DFT results

compound	space group	case	theory	remark	defect formation enthalpy ΔHf [eV]
Sc2ZrPd3	P4/mmm, no. 123	Vac_Pd[0] (8-fold site), 24-atom cell, from the pure elements	r²SCAN	-	2.42
TiCuAl	P-6m2, no. 187	Vac_Ti[0], 36-atom cell, from the pure elements	SOGGA11	doubtful: it includes the strain energy of another functional's geometry	2.03
Ba3Au	Cmcm, no. 63	Vac_Ba[0] (14-fold site), 24-atom cell, Au-rich	PBEsol	-	0.83
Pb7S2Se3Te2	P-1, no. 2	Li_i[0], 28-atom cell, from the pure elements	optB88-vdW	doubtful: it includes the strain energy of another functional's geometry	-0.44
Hf3TiC2N2	C2/m, no. 12	Vac_Hf[0] (site 3 of 4), 48-atom cell, from the pure elements	PET-MAD-S 1.6 (machine-learned potential)	-	2.37
Na2Li2HfO4	C2/m	neutral O vacancy (4-fold site), 27-atom cell, from the pure elements	HSE06	doubtful: it includes the strain energy of another functional's geometry	6.48
Sn7Ge9	Cm, no. 8	Vac_Sn[0] (site 4 of 7), 48-atom cell, Sn-rich	MACE-MPA-0 (machine-learned potential)	-	1.31
Sc2HfIr9	P4/mmm, no. 123	O_i[0], 24-atom cell, from the pure elements	MACE-MPA-0 (machine-learned potential)	-	0.35